Calculated properties

We ran GGA-PBE on RuIr2Co in C2/m, #12 (+0.8% (001) biaxial strain) and found that its V/N is 13.6 Å³/atom.
When Zn2ScAl3O8 in R-3m, #166 is calculated with GGA-PBEsol, the formation energy is -2.77 eV/atom.
We ran PET-OMAD-S (machine-learned potential) on MgPbO2 in Amm2, #38 (-1.5% (010) biaxial strain) and found that its V/N is 13.8 Å³/atom.
We ran GGA-PBEsol on niobium(IV) sulfide (NbS2) in I4_1/a, #88 and found that its density of states within about 0.4 eV of the Fermi energy is 0.388 states/eV per atom.
We ran r²SCAN on HfSnSi2O8 in P3, #143 and found that its hole effective mass (harmonic mean over directions) is 1.587 m_e.
We ran GGA-PBEsol on NbTi2Si6 in C222 (+1.5% uniaxial strain along [010]) and found that its calculated E_gap is 0.00 eV.
When HfTiPt2S8 in C2/m, #12 is calculated with PET-MAD-S 1.6 (machine-learned potential), the G_Hill is 23.32 GPa, the Young's modulus E in the Hill approximation is 59.25 GPa, the ν_VRH is 0.270, the longitudinal sound velocity vl (polycrystalline) is 3.562 km s⁻¹, the S-wave velocity of the polycrystalline material is 1.998 km s⁻¹ and the Debye temperature ΘD from the average sound velocity is 241.2 K.
We ran PBE+D3(BJ) on In3P2Sb in Imm2, #44 and found that its V/N is 28.7 Å³/atom.
We ran PBE+U on Tl2Ni2Si2O7 in Ama2, #40 and found that its V/N is 14.7 Å³/atom.
When MgCdSn2O6 in Cm, #8 (-3% uniaxial strain parallel to [100]) is calculated with GGA-PBE, the V/N is 13.5 Å³/atom.
We ran SCAN on neodymium orthochromite (NdCrO3) in Pm-3m, #221 and found that its largest on-site spin moment is 2.849 Bohr magnetons. As measured, NdCrO3 (orthorhombic perovskite, Pnma) has an ordered moment of 2.6 μB (for Cr, neutron diffraction).
We ran GGA-PBEsol on GaAlAs2 in R3m, #160 (ε_biax = -2.4% in the (0001) plane, all other strains zero) and found that its energy difference ΔE with respect to the unstrained lattice is 15.70 meV/atom and its mean biaxial stress (tension positive) is -4.747 GPa.